Simulation summary

Task: estimate the r2SCAN meta-GGA result for rhombohedral Mg-Rh-Ag-Au compound Mg₄Rh₂AgAu in R-3m.
Answer: spectral width of the hyperbolic regime 0.00 eV and interband ε2 averaged over 800–2500 nm 21

Q: What does r2SCAN meta-GGA give for ZrNi6Zn6 in Immm?
A: The spectral width of the hyperbolic regime is 0.00 eV and the interband ε2 averaged over 800–2500 nm is 54.

Q: What does r2SCAN meta-GGA give for orthorhombic La-Au-Zn compound LaAu₂Zn₄ in Cmmm?
A: The spectral width of the hyperbolic regime is 0.00 eV and the interband ε2 averaged over 800–2500 nm is 34.

Q: What does r2SCAN meta-GGA give for tetragonal Hf₄NiGe (hafnium nickel germanide) in I422?
A: The spectral width of the hyperbolic regime is 0.00 eV and the interband ε2 averaged over 800–2500 nm is 49.

Q: What does r2SCAN meta-GGA give for orthorhombic Au₃In₂Ge (gold indium germanide) in Cmc2₁?
A: The spectral width of the hyperbolic regime is 0.00 eV and the interband ε2 averaged over 800–2500 nm is 74.

Q: What does r2SCAN meta-GGA give for orthorhombic Y-Cu-Sn compound Y₂Cu₂Sn in Immm?
A: The spectral width of the hyperbolic regime is 0.00 eV and the interband ε2 averaged over 800–2500 nm is 32.

Q: What does r2SCAN meta-GGA give for monoclinic Ca-Y-Pt compound Ca₂Y₃Pt₂ in C2/m?
A: The spectral width of the hyperbolic regime is 0.00 eV and the interband ε2 averaged over 800–2500 nm is 35.

Q: What does r2SCAN meta-GGA give for monoclinic Y-Ir-Ga compound Y₈IrGa₂ in C2/m?
A: The spectral width of the hyperbolic regime is 0.00 eV and the interband ε2 averaged over 800–2500 nm is 35.

Task: estimate the r2SCAN meta-GGA result for orthorhombic La-Pd-Cu compound LaPdCu₂ in Cmcm.
Answer: spectral width of the hyperbolic regime 0.00 eV and interband ε2 averaged over 800–2500 nm 36

Task: estimate the r2SCAN meta-GGA result for tetragonal Y₂Ir₄CuSi₃ (yttrium iridium copper silicide) in P-4m2.
Answer: spectral width of the hyperbolic regime 0.00 eV and interband ε2 averaged over 800–2500 nm 32

Task: estimate the r2SCAN meta-GGA result for trigonal Mg₂Hf₄CN in P-3m1.
Answer: spectral width of the hyperbolic regime 0.00 eV and interband ε2 averaged over 800–2500 nm 21

Q: What does r2SCAN meta-GGA give for tetragonal Cu-Au-Al compound CuAuAl₄ in P4/mmm?
A: The spectral width of the hyperbolic regime is 0.00 eV and the interband ε2 averaged over 800–2500 nm is 25.